Compound & Space group & Theory & Remark & Energy of mixing from Si3N4 and Ge3N4 in the P63/m structure [meV/atom] \\
\hline
Si2GeN4 & P21/m & PET-OMat-S (machine-learned potential) & - & 8.018 \\
ordered Si1.5Ge1.5N4 & Pm & hybrid DFT (HSE06) & doubtful: it includes the strain energy of another functional's geometry & 17.30 \\
SiGe5N8 & Pm & PET-OMat-S (machine-learned potential) & - & 10.33 \\
Si5GeN8 & Pm & DFT (r2SCAN) & doubtful: it includes the strain energy of another functional's geometry & 13.43 \\